1. triclinic C10H22Br2N4O2 (P-1, no. 2): r2SCAN+rVV10 effective mass mn* for electrons 10° away from the c axis 3.0 m0, mn* at 17° to the bc-plane normal 5.1 m0, effective electron mass along b* 49 m0
2. monoclinic CsIBr4 (C2/c, no. 15): r2SCAN+rVV10 mn* at 2° to the bc-plane normal 1.4 m0, me*[010] 3.6 m0, effective mass mn* for electrons 2° away from the c axis 9.7 m0
3. monoclinic barium vanadium sulfide (Ba2VS4) (P21/m, no. 11): r2SCAN+rVV10 me*[010] 2.7 m0, effective mass mn* for electrons 13° away from the a axis 2.8 m0, me* at 13° from the ab-plane normal 11 m0
4. monoclinic potassium plutonium chloride (KPuCl6) (C2/m, no. 12): r2SCAN+rVV10 effective mass of electrons along the crystallographic a axis 5.2 m0, me*[010] 6.5 m0
5. trigonal Tl2Al2Sb2O7 (P-3m1, no. 164): r2SCAN in-plane electron effective mass m*ab 0.53 m0, effective electron mass in the c direction 0.67 m0
6. hexagonal ordered MoSe1.5S0.5 (P-6m2, no. 187): r2SCAN+rVV10 in-plane electron effective mass m*ab 0.41 m0
7. orthorhombic chromium vanadium tungsten oxide (CrVW2O8) (Cmmm, no. 65): r2SCAN+U effective mass of electrons along the crystallographic a axis 1.1 m0, me*[010] 1.2 m0, effective electron mass in the c direction 2.4 m0
8. Mg2CdTe3 (Cc): r2SCAN+rVV10 electron effective mass me* at 4° to [101] 0.18 m0, me* perpendicular to that axis 0.19 m0